Formula & Case & Method & Remark & Result \\
\hline
substitutional Si on the Ti site in the TiN(001)/m-HfO$_{2}$(010)/TiN(001) MIM stack, O-rich by 3.7 per nm² & outermost electrode layer at interface 1, site coordinated by 5 N + 1 O, 9.4×10¹³ cm⁻² & DFT-HSE06 & one site in one model; a hybrid's energy for a metal is a doubtful reference; not checked against measurements & defect formation energy at the Fermi level of the electrode, relative to Si and hcp Ti 3.12 eV \\
an O vacancy in a stack of amorphous ZrO2 between TiN(001) electrodes with 5.2 more O per nm² & 2.0 Å from the electrode's outer plane at interface 2, at a site bonded to 1 Ti + 2 Zr, 8.6×10¹³ per cm² & DFT-r2SCAN & one site in one model; the defect moves or rebonds away from this site; includes another atom's leaving its site; includes a wider rearrangement of the stack; not checked against measurements & defect formation energy at the electrode Fermi level, referenced to O$_{2}$ molecules 1.66 eV; scavenging energy to move this site's O into the electrode (negative if favourable), on an inner site of the electrode's N, which is pushed towards the interface or into it 1.47 eV; O scavenging energy, site to pre-existing electrode N vacancy (negative if favorable) -3.08 eV; E(O moved to nearer interface) − E(O at this site) 0.03 eV \\